r²SCAN run on Ca2Pd4SnSb3 (P-4m2), 119Sn Mössbauer spectrum finished: isomer shift at Sn nuclei (CaSnO3 or SnO2 standard) = 2.03 mm/s, ΔEQ(Sn) = 1.23 mm/s, Vzz(Sn) = -14.8 ×10²¹ V/m², asymmetry parameter η of the Sn EFG tensor = 0.00
r²SCAN run on Au9Ba3Sn2 (Immm, #71), Sn-119 Mossbauer data finished: isomer shift at Sn nuclei (CaSnO3 or SnO2 standard) = 2.41 mm/s, ΔEQ(Sn) = 0.62 mm/s, Vzz(Sn) = -6.81 ×10²¹ V/m², asymmetry parameter η of the Sn EFG tensor = 0.80
r²SCAN run on Y3CuSnSe7 (P63), 119Sn Mössbauer spectrum finished: isomer shift at Sn nuclei (CaSnO3 or SnO2 standard) = 1.65 mm/s, ΔEQ(Sn) = 0.17 mm/s, Vzz(Sn) = -2.08 ×10²¹ V/m², asymmetry parameter η of the Sn EFG tensor = 0.00
r²SCAN+rVV10 run on Ag2Cs2S4Sn (P42/mcm, #132), Sn-119 Mossbauer data finished: isomer shift at Sn nuclei (CaSnO3 or SnO2 standard) = 1.26 mm/s, ΔEQ(Sn) = 0.14 mm/s, Vzz(Sn) = -1.71 ×10²¹ V/m², asymmetry parameter η of the Sn EFG tensor = 0.00
r²SCAN+rVV10 run on K2S4SnTh (P2/m, #10), Sn-119 Mossbauer data finished: isomer shift at Sn nuclei (CaSnO3 or SnO2 standard) = 4.01 mm/s, ΔEQ(Sn) = -0.22 mm/s, Vzz(Sn) = 2.63 ×10²¹ V/m², asymmetry parameter η of the Sn EFG tensor = 0.30
r²SCAN run on Pt2SnSr2 (Immm, #71), Sn-119 Mossbauer data finished: isomer shift at Sn nuclei (CaSnO3 or SnO2 standard) = 1.71 mm/s, ΔEQ(Sn) = -0.30 mm/s, Vzz(Sn) = 3.67 ×10²¹ V/m², asymmetry parameter η of the Sn EFG tensor = 0.06
r²SCAN run on GdPdSn (Pnma, #62), Sn-119 Mossbauer data finished: isomer shift at Sn nuclei (CaSnO3 or SnO2 standard) = 1.70 mm/s, ΔEQ(Sn) = -0.91 mm/s, Vzz(Sn) = 11.0 ×10²¹ V/m², asymmetry parameter η of the Sn EFG tensor = 0.02
r²SCAN+rVV10 run on Ba5Sn2Te2 (Cmce, #64), Sn-119 Mossbauer data finished: isomer shift at Sn nuclei (CaSnO3 or SnO2 standard) = 1.91 mm/s, ΔEQ(Sn) = -1.74 mm/s, Vzz(Sn) = 20.9 ×10²¹ V/m², asymmetry parameter η of the Sn EFG tensor = 0.13